Compound & Space group & Method & Calculated spin-orbit-corrected G0W0 minimum direct gap [eV] & Calculated offset of the smallest direct gap above the band gap in G0W0 with SOC [eV] \\
\hline
alpha-PbF2 & Pnma & G₀W₀@r²SCAN (with r²SCAN's spin-orbit coupling added) & 6.69 & 0.27 \\